monoclinic W2GePt3 (Cm, #8) by r²SCAN → mean distance d_avg of the 10 nearest atoms from the Pt site 2.767 Å